Calculated properties

ordered Ga$_{0.125}$Al$_{0.875}$N [Cm], Co$_{\mathrm{i}}$, ordered alloy by r²SCAN -> net atomic charge of Co from Bader analysis, defect charge state +3 0.86 e, net atomic charge of Co from Bader analysis, defect charge state +1 0.34 e, net atomic charge of Co from Bader analysis, defect charge state 0 -0.16 e, net atomic charge of Co from Bader analysis, defect charge state -1 -0.56 e
tetragonal perovskite lead titanate, Co$_{\mathrm{Pb}}$ by r²SCAN -> net atomic charge of Co from Bader analysis, defect charge state +1 1.44 e
tetragonal zirconia, Co$_{\mathrm{i}}$ by r²SCAN -> net atomic charge of Co from Bader analysis, defect charge state 0 0.54 e, net atomic charge of Co from Bader analysis, defect charge state -1 0.26 e
Co(0001) with an adatom, added Co atom (originally bonded to 3 Co) carrying 1 acac, periodic surface cell, 1.31 nm² in area by r2SCAN+rVV10 (remark: a state may be metastable) -> q$_{Bader}$(Co) 0.63 e, net Bader charge of all ligands -0.68 e, outward shift of the Co atom 0.09 Å, shortest surface bond of the Co atom 2.32 Å, number of unbroken bonds between the Co atom and the surface 3
diamond cubic Si [Fd-3m], Co on Si's site by r²SCAN (remark: may be far off, from a poor partition) -> net atomic charge of Co from Bader analysis, defect charge state +1 -0.54 e, net atomic charge of Co from Bader analysis, defect charge state 0 -0.50 e
carbon [Fd$\bar{3}$m], Co$_{\mathrm{C}}$ by r²SCAN (remark: this charge state isn't settled) -> net atomic charge of Co from Bader analysis, defect charge state -1 0.68 e
4H-SiC [P63mc], Co on Si's site, on the 2b site with 4 C neighbours at a mean 1.89 Å by r²SCAN -> net atomic charge of Co from Bader analysis, defect charge state +1 0.85 e, net atomic charge of Co from Bader analysis, defect charge state 0 0.86 e, net atomic charge of Co from Bader analysis, defect charge state -2 0.85 e
c-boron phosphide, Co$_{\mathrm{B}}$ by r²SCAN -> net atomic charge of Co from Bader analysis, defect charge state +1 0.16 e